Simulation summary

| Crystal | Case | Theory | Remark | Result |
|---|---|---|---|---|
| amorphous SiO2 with 4.1 OH per nm² | (1-ethyl-1,4-cyclohexadiene)(ethylbenzene)ruthenium adsorbed on a full inhibitor layer of butylphosphonic acid (bound by BuPO3H2 + OH* → PC4H10O3* + H2O; 3.4 per nm²), 1.45 nm² cell, gas at 10 Pa | transition-state theory on optB88-vdW//r2SCAN+rVV10 | not checked against measurements; one patch of a glass that a learned potential made; the slab has a lower form; with estimated vibrations | log10 of the equilibrium fractional coverage of the molecular (non-dissociated) precursor state at 250 °C, ignoring its reactions -5.3 |
| amorphous Si3N4 with 4.3×10¹⁴ cm⁻² NH2 and 4.3×10¹⁴ cm⁻² NH | MoO2Cl2 adsorbed on a full inhibitor layer of butylamine (bound by BuNH2 → C4H11N*; 1.7 per nm²), 1.16 nm² cell, gas at 10 Pa | transition-state theory on optB88-vdW//r2SCAN+rVV10 | not checked against measurements; one patch of a glass that a learned potential made; the slab has a lower form; with estimated vibrations | log10 of the equilibrium fractional coverage of the molecular (non-dissociated) precursor state at 400 °C, ignoring its reactions -0.1 |